Task: estimate the r2SCAN result for Ge in Si(001) under Cl at Δμ = −0.07 eV.
Answer: surface formation energy 0.448 J/m2, threshold chemical potential for clearing -0.996 eV and distance to the nearest phase transition 0.93 eV